Simulation summary

compound	symmetry	system	method	remark	E_f [eV per atom]	observed
Pb3ZrTiSnO9	Pm	-	DFT (r2SCAN)	-	-2.32	-
Ti2CrN3	Immm	-	DFT (PBEsol)	doubtful: it includes the strain energy of another functional's geometry	-1.49	-
MgZn4O5	Imm2	-	r2SCAN+D3(BJ)-ATM	-	-1.88	-
hafnium tritelluride	P21/m	-	PET-OMat-S (machine-learned potential)	doubtful: it includes the strain energy of another functional's geometry	-0.62	-
CuInAl	Amm2	-	PET-OMAD-S (machine-learned potential)	-	-0.03	-
Mn5Pt3Ni4	Pm	-	DFT (r2SCAN)	not the ground state; doubtful: it includes the strain energy of another functional's geometry	-0.30	-
WMo5	C2/m	-	SevenNet-0 (machine-learned potential)	-	-0.01	-
Y2Ni2Ge	Immm	-	DFT (PBEsol)	-	-0.66	-
Sb2SSeTe	P21/m	-	DFT (r2SCAN)	doubtful: it includes the strain energy of another functional's geometry	-0.20	-
WTaO4	P-421m	-	DFT (PBE)	-	-2.21	-
AgSbTeSe	I-4m2	-	DFT (LDA)	doubtful: it includes the strain energy of another functional's geometry	-0.02	-
TiCo3Al2	Pmma	-	MACE-MPA-0 (machine-learned potential)	-	-0.57	-
Cu2InAlO4	Pnnm	-	DFT (PBE)	-	-1.55	-
CdZnBr4	C2/m	sheet, 1 layer	PBE+D3	doubtful: it includes the strain energy of another functional's geometry	-1.00	-
CoIrNi6Ge4Si4	Pm	-	PET-OMat-S (machine-learned potential)	-	-0.40	-
Cs2PbSnICl5	Pmmm	-	PET-OMat-S (machine-learned potential)	-	-1.54	-
Zn7CdS4Se3Te	Pm	-	DFT (PBE)	-	-0.68	-
Au4Zn3Cd	R-3m	-	PET-MAD-S 1.6 (machine-learned potential)	-	-0.10	-
Sn2PtS4Se2	C2/m	-	SevenNet-l3i5+D3(BJ) (machine-learned potential)	-	-0.46	-
SnSi2CGe2	Imm2	-	DFT (PBE)	doubtful: it includes the strain energy of another functional's geometry	0.38	-
InGaAl2Sb2As2	Pm	-	DFT (r2SCAN)	doubtful: it includes the strain energy of another functional's geometry	-0.34	-
AlGa3PBi2Sb	Cm	-	PBEsol+D3	doubtful: it includes the strain energy of another functional's geometry	-0.07	-
K2ClBr	P4/mmm	-	WC	doubtful: it includes the strain energy of another functional's geometry	-1.91	-
germanium diselenide	I-42d	-	DFT (LDA)	doubtful: it includes the strain energy of another functional's geometry	-0.15	GeSe2 (phase not stated): formation enthalpy -93.2 kJ/mol, or -0.322 eV/atom (single crystal, 298.15 K, mean of two discrepant calorimetric methods, uncertainty 12 kJ/mol, fluorine combustion)
Co2NiSi6	P-3m1	-	DFT (LDA)	doubtful: it includes the strain energy of another functional's geometry	-0.58	-
Mg3SeTe2	P63mc	-	DFT (PBE)	-	-0.98	-
ScAlN2	Pmmn	-	r2SCAN+rVV10	doubtful: it includes the strain energy of another functional's geometry	-1.82	-
Ba5CdO6	Pmmm	-	PBE+D3	doubtful: it includes the strain energy of another functional's geometry	-2.27	-
Hf2Se3Te	P-3m1	-	optB88-vdW	doubtful: it includes the strain energy of another functional's geometry	-1.27	-
GeSiO4	Cmmm	-	DFT (PBE)	doubtful: it includes the strain energy of another functional's geometry	-2.03	-
InScGa2O6	R3	-	DFT (LDA)	doubtful: it includes the strain energy of another functional's geometry	-2.47	-
Sn5SiGe6	P3m1	-	MACE-MPA-0 (machine-learned potential)	-	0.07	-